First-principles data

r2SCAN+rVV10 predicts that monoclinic ordered InGa0.5Al0.5Se3(110) surface (C2/c) (8.7 Å film) has a calculated Eg^dir of 1.748 eV.